Simulation summary

- Cd1 O3 Sn1 (R3c, no. 161): HSE06 hybrid DFT calculated band gap 2.47 eV [measured: Cd1 O3 Sn1 (perovskite): band gap 3.0 eV]
- As1 Co1 H2 Th1 (P6_3/mmc, no. 194): r2SCAN meta-GGA volume 12.3 Å³ per atom
- chalcopyrite CuBSe2 (I-42d): r2SCAN+rVV10 calculated least direct gap 1.65 eV
- Au1 Ge1 Zn1 (F-43m, no. 216): r2SCAN meta-GGA density 9.92 g/cm³, energy above competing phases 97 meV/atom, cohesive energy 2.98 eV/atom, states at Fermi level 0.27 per eV per atom
- In4 Na1 Pb3 (P-6m2, no. 187): PBEsol with the coupling to phonons Sommerfeld coefficient γ 21.88 mJ/(mol K²)
- In1 Pd2 Y1 (P6_3/mmc, no. 194): r2SCAN meta-GGA width of the hyperbolic range of photon energy 0.00 eV, chroma C* 13, lightness L* 71, redness a* 11, yellowness b* 5, least plasma energy over polarisations 4.33 eV
- Ga4 P4 S1 Zn1 (Imm2, no. 44): r2SCAN, of the electrons alone, at long wavelengths refractive index 2.920, birefringence 0.020
- Ge1 O4 Ti1 (Pmmm, no. 47): r2SCAN meta-GGA electronic permittivity 5.48, lowest optical vibration at Γ 19 cm⁻¹, highest vibration at Γ, with the longitudinal shift 847 cm⁻¹, mean frequency of the polar vibrations 20 cm⁻¹
- Cu1 Sb1 Te2 (R3m, no. 160): HSE06 hybrid DFT calculated least direct gap 0.84 eV, density 6.29 g/cm³
- Ba1 Li8 (P-3m1, no. 164): r2SCAN meta-GGA volume 27.3 Å³ per atom
- B4 V1 W2 (Immm, no. 71): r2SCAN meta-GGA width of the hyperbolic range of photon energy 0.00 eV, chroma C* 7, lightness L* 81, redness a* 1, yellowness b* 7, least plasma energy over polarisations 4.25 eV
- Sc2 Se4 Sn1 (Pnma, no. 62): r2SCAN+rVV10 lowest optical vibration 9 cm⁻¹, highest vibration at Γ, with the longitudinal shift 297 cm⁻¹
- Al1 Na1 P4 Sn2 (I-4, no. 82): r2SCAN meta-GGA energy of formation -0.24 eV per atom
- Al2 F8 Mg1 (C222, no. 21): r2SCAN+rVV10 (remark: without LO-TO splitting) top optical phonon 702 cm⁻¹
- RbNbB2O6 (Pmn21): r2SCAN meta-GGA mean electron mass 1.23 electron masses
- Ca2 O9 Rb2 Si3 (Pc, no. 7): r2SCAN meta-GGA largest coupling of a longitudinal thickness vibration 1.5 %, largest longitudinal piezoelectric strain coefficient 5.0 pC/N, largest longitudinal piezoelectric stress coefficient 0.30 C/m², largest transverse coefficient e31,f of a clamped film 0.39 C/m², largest longitudinal piezoelectric voltage coefficient 81.4 mV m/N, largest harvesting figure e31,f²/ε 2.6 GPa
- Be2 P3 Sc2 (R-3m, no. 166): DFT (PBEsol) logarithmic mean energy of the phonons that couple 30.6 meV, product of λ and the phonons' mean square energy 200 meV²
- Al6 Li1 Pd3 (P-3m1, no. 164): r2SCAN meta-GGA volume 15.9 Å³ per atom
- Zr2SiSb3 (P21/m): DFT (PBEsol) lowest plasma frequency of any direction 1.25 eV, highest plasma frequency of any direction 3.62 eV, root-mean-square Fermi velocity 5.00 10⁵ m/s, resistivity times mean free path 31.4 10⁻¹⁶ Ω m², resistivity times mean free path, along the best axis 20.2 10⁻¹⁶ Ω m², resistivity times mean free path, along the worst axis 133.8 10⁻¹⁶ Ω m²
- Cl5 Cu1 Li4 (C2/c, no. 15): HSE06 hybrid DFT calculated least direct gap 3.53 eV
- Br1 N1 Th1 (P4/nmm, no. 129): r2SCAN+D4 energy of formation -2.27 eV per atom
- AuAlGeTe3 (R3m): HSE06 hybrid DFT calculated least direct gap 0.72 eV
- Mo2 Ta1 (I4/mmm, no. 139): DFT (PBEsol) resistivity at 300 K 3.9 μΩ cm
- B2 Co1 O6 Rh1 (R-3, no. 148): G₀W₀@r2SCAN least direct gap by G0W0 from r2SCAN 2.43 eV, excess of the least direct gap over the band gap by G0W0 from r2SCAN 0.04 eV